First-principles data

Calculations on InRbC2O6 (R-3) with HSE yield a lowest optical-branch frequency at the BZ center (negative for an imaginary mode) of 73.88 cm-1.
Calculations on Y5C (R-3m) (in the La5C lattice) with rVV10 yield a lowest optical-branch frequency at the BZ center (negative for an imaginary mode) of 22.48 cm-1.
With GFN1-xTB (tight binding), we obtain for ordered In0.625Al0.375P (Cm) a lowest optical-branch frequency at the BZ center (negative for an imaginary mode) of 41.08 cm-1.
Calculations on MoSnY2O8 (I-4) with GGA-PBEsol yield a lowest optical-branch frequency at the BZ center (negative for an imaginary mode) of 107.9 cm-1, an average high-frequency dielectric constant of 4.902, a long-wavelength refractive index n∞ averaged over polarisation directions of 2.214 and a refractive index difference ne − no of -0.057.
With PET-OMat-S (machine-learned potential), we obtain for PdSe2 (P2_1/c) (at 2 gigapascals) a lowest optical-branch frequency at the BZ center (negative for an imaginary mode) of 73.49 cm-1.
Calculations on MgMnC2O6 (R-3) with HISS yield a lowest optical-branch frequency at the BZ center (negative for an imaginary mode) of 184.1 cm-1.
With HSE, we obtain for CoAg5 (P4/mmm) a lowest optical-branch frequency at the BZ center (negative for an imaginary mode) of 28.31 cm-1.
Calculations on In3BN2P2 (P-4m2) (+1.5% biaxial strain in the (001) plane, other dimensions held) with r²SCAN yield a lowest optical-branch frequency at the BZ center (negative for an imaginary mode) of 74.99 cm-1.
Calculations on CuPtSn8 (C222) with r²SCAN yield a lowest optical-branch frequency at the BZ center (negative for an imaginary mode) of 39.68 cm-1.
Calculations on cubic Mg2Si (+2% biaxial strain in (111), no Poisson relaxation) with r²SCAN yield a lowest optical-branch frequency at the BZ center (negative for an imaginary mode) of 251.4 cm-1.
With GGA-PBEsol, we obtain for MoZrHfN3 (P6_3mc) a lowest optical-branch frequency at the BZ center (negative for an imaginary mode) of 46.06 cm-1.
With MACE-MPA-0 (machine-learned potential), we obtain for FeInB2O6 (R-3) (-1% axial strain in the [11-20] direction) (remark: not the ground state) a lowest optical-branch frequency at the BZ center (negative for an imaginary mode) of 165.7 cm-1.
With GGA-PBEsol, we obtain for ordered Hf0.5Ti0.5Ge2 (Amm2) (-1.2% biaxial strain parallel to (001)) a lowest optical-branch frequency at the BZ center (negative for an imaginary mode) of 95.14 cm-1.
Calculations on AgPdN2 (P6_3/mmc) with HSE yield a lowest optical-branch frequency at the BZ center (negative for an imaginary mode) of 36.91 cm-1.
Calculations on CdSiN2 (I-42d) (at 2 GPa) with GGA-PBEsol yield a lowest optical-branch frequency at the BZ center (negative for an imaginary mode) of 126.3 cm-1, an average κL at room temperature of 26.94 W/m·K, a phonon thermal conductivity κph in the plane normal to c at room temperature of 27.90 W/m·K, a c-axis component of the lattice thermal conductivity tensor at room temperature of 25.02 W/m·K and a direction-averaged lattice contribution to the thermal conductivity at room temperature with every element isotopically pure of 28.77 W/m·K.
Calculations on HfNbCN (R3m) with GGA-PBEsol yield a lowest optical-branch frequency at the BZ center (negative for an imaginary mode) of 139.3 cm-1.
Calculations on ordered Ba0.5Sr0.5Ag2GeSi (Amm2) (+3% biaxial strain parallel to (001)) with GGA-PBEsol yield a lowest optical-branch frequency at the BZ center (negative for an imaginary mode) of 41.03 cm-1.
Calculations on Bi2Ba2O5 (Ima2) with r²SCAN yield a lowest optical-branch frequency at the BZ center (negative for an imaginary mode) of -101.8 cm-1.
Calculations on ordered In0.5Al1.5NAs (P3m1) (+2.4% shear deformation between [1-100] and [11-20]) with GGA-PBEsol yield a lowest optical-branch frequency at the BZ center (negative for an imaginary mode) of 50.14 cm-1.
Calculations on Nb3MoRu2 (Cmmm) (+0.75% biaxial strain in the (001) plane) with GGA-PBEsol yield a lowest optical-branch frequency at the BZ center (negative for an imaginary mode) of 117.3 cm-1.
With r²SCAN, we obtain for InAg2Bi (Pmmn) a lowest optical-branch frequency at the BZ center (negative for an imaginary mode) of 20.91 cm-1.
With PET-OMAD-S (machine-learned potential), we obtain for SrBaSi (F-43m) a lowest optical-branch frequency at the BZ center (negative for an imaginary mode) of 105.1 cm-1.
Calculations on Ba2Nb2O7 (C2/m) with GGA-PBEsol yield a lowest optical-branch frequency at the BZ center (negative for an imaginary mode) of 58.50 cm-1, an average high-frequency dielectric constant of 3.346, an average κL at room temperature of 1.750 W/m·K, a direction-averaged lattice contribution to the thermal conductivity at room temperature with every element isotopically pure of 1.750 W/m·K and a long-wavelength refractive index n∞ averaged over polarisation directions of 1.829.
With HSE, we obtain for Ga3CuAs2Te2 (P-4m2) a lowest optical-branch frequency at the BZ center (negative for an imaginary mode) of 50.00 cm-1.
With GGA-PBEsol, we obtain for PbCdCu2S2Se2 (Fmm2) a lowest optical-branch frequency at the BZ center (negative for an imaginary mode) of 52.25 cm-1, an average κL at room temperature of 4.907 W/m·K and a direction-averaged lattice contribution to the thermal conductivity at room temperature with every element isotopically pure of 4.954 W/m·K.
With rVV10, we obtain for ordered AuTlI1.5Br2.5 (P1) (+3% biaxial strain in (001), no Poisson relaxation) a lowest optical-branch frequency at the BZ center (negative for an imaginary mode) of 21.10 cm-1.
Experiment gives unstrained TiC (Fm-3m) a resistivity of 58.8 μΩ cm (298 K). Experiment gives unstrained TiC (NaCl type, Fm-3m) a resistivity of 59.5 μΩ cm. Calculations on rock-salt TiC (Fm-3m) (under uniaxial strain of +1.5% in the [001] direction, other dimensions fixed) with r²SCAN yield a lowest optical-branch frequency at the BZ center (negative for an imaginary mode) of 471.3 cm-1, a 300 K lattice-scattering resistivity in the basal plane of 12.47 uOhm cm, a phonon contribution to the c-axis resistivity at room temperature of 13.42 uOhm cm, a λe-ph of 0.216 and an electronic mean free path at room temperature of 21.09 nm.
With GGA-PBEsol, we obtain for Al2NP (P3m1) (at 4.5 gigapascals) a lowest optical-branch frequency at the BZ center (negative for an imaginary mode) of 54.60 cm-1.
Calculations on CaNi2InZn2 (P-3m1) with HSE03 yield a lowest optical-branch frequency at the BZ center (negative for an imaginary mode) of 89.65 cm-1.
With PET-OMat-S (machine-learned potential), we obtain for ordered Hg0.4Mg0.6S0.8Se0.2 (R3m) a lowest optical-branch frequency at the BZ center (negative for an imaginary mode) of 23.76 cm-1.
With PET-OMat-S (machine-learned potential), we obtain for NbLiSeO6 (R3) a lowest optical-branch frequency at the BZ center (negative for an imaginary mode) of 160.9 cm-1, an average κL at room temperature of 6.718 W/m·K, a phonon thermal conductivity κph in the plane normal to c at room temperature of 6.669 W/m·K, a c-axis component of the lattice thermal conductivity tensor at room temperature of 6.815 W/m·K and a direction-averaged lattice contribution to the thermal conductivity at room temperature with every element isotopically pure of 6.745 W/m·K.
With HSE, we obtain for ZnTa2C (R3m) a lowest optical-branch frequency at the BZ center (negative for an imaginary mode) of 106.0 cm-1.